First-principles data

monoclinic Al1 Ga1 In6 N8 [Cm], neutral indium vacancy (V_In) (site 4 of 6), 32-atom cell, from the pure elements by r2SCAN meta-GGA → formation energy 6.23 eV
AlB2-type ScZn2, (11-20) surface, 10.7 Å film by DFT (PBEsol) → work function 4.27 eV
RbICl [P-1], (100) surface, 18.3 Å film by r²SCAN+D3(BJ)-ATM → electron affinity 3.35 eV
tetragonal Al1 Mg1 Pt2 [P4/mmm], (110) surface, 6.1 Å film by PET-OMat-S (machine-learned potential) → surface energy 1.34 J/m²
tetragonal Ga3 In4 Sr1 [P4/mmm], neutral antisite indium on the gallium sublattice (In_Ga) (8-fold site), 32-atom cell, from the pure elements by HSE06 hybrid DFT (remark: doubtful: it includes the strain energy of another functional's geometry) → formation energy 0.26 eV
anti-CdCl2-type Y2C, (11-20) surface, 7.1 Å film by HSE06 hybrid DFT (remark: doubtful: it includes the strain energy of another functional's geometry) → surface energy 1.32 J/m²
monoclinic Cu4 Ga1 Ge1 [C2/m] by r2SCAN meta-GGA → lattice constant a 6.323 Å, lattice constant b 15.53 Å, lattice constant c 4.232 Å
Ca4Au5Si3 [Cm], neutral Ca vacancy (next to 7 Au, 4 Ca and 5 Si), 36-atom cell, from the pure elements by SevenNet-l3i5 (machine-learned potential) → formation energy 2.47 eV
tetragonal Al1 O6 Ta1 Zr1 [P42nm], neutral oxygen vacancy (V_O) (site 3 of 3), 36-atom cell, from the pure elements by MACE-MPA-0 (machine-learned potential) → formation energy 5.10 eV
tetragonal Pb4 Se1 Sn1 Te4 [I4mm] by r2SCAN meta-GGA → electron effective mass 0.33 electron masses
rhombohedral Bi2 Se2 Te1 [R3m], 2D sheet, 1 layer by PET-OMat-S+D3(BJ) (machine-learned potential) → cleavage energy 0.38 J/m²
tetragonal Ca1 Cu1 O2 [P4/mmm] by r²SCAN+D3(BJ)+SOC → density of states within about 0.4 eV of the Fermi level 0.172 states/eV per atom
trigonal Au5 Cu3 Sn8 [P3m1], aluminum substituting for tin (Al_Sn) (site 6 of 8), 1 in 24 by HSE06 hybrid DFT → substitution energy -0.06 eV
orthorhombic LaInO3, rhenium substituting for indium (Re_In), 25% Re by mBJ → net spin moment of the cell 2 μB, largest spin moment on one atom 1.792 μB
In2Ga4PSb5 [P3m1], neutral P vacancy, 48-atom cell by HSE06 hybrid DFT → calculated gap between filled and empty levels 0.000 eV
orthorhombic ordered CdS0.25Te0.75 [Pmm2], bromine substituting for sulfur (Br_S), 1 in 4 by DFT (PBEsol) → calculated widest gap near the Fermi level 0.454 eV, calculated gap between filled and empty levels 0.000 eV